DFT results

We ran LAK on r2SCAN geometries on a Ga atom (neighbours O at 1.87, 1.87 and 1.91 Å; H at 1.51 Å; nearest metal In at 2.96 Å; 1.51 Å from the defect) at an O vacancy holding one H (charge -1; as H on metal; the missing O was bonded to 2 In and 1 Ga; nearest metals Zn at 1.7 Å, In at 2.0 Å, In at 2.5 Å, Zn at 3.0 Å and Ga at 3.5 Å) in amorphous InGaZnO4 (cooled at 270 K/ps) (remark: such values missed their lab check; a learned potential made the glass; it may ionize in a larger cell; metals trap two of the electrons, and in HSE06 such forms are almost never as stable as charge +1) and found that its C_Q(⁷¹Ga) is -38.9 MHz and its EFG tensor asymmetry is 0.34.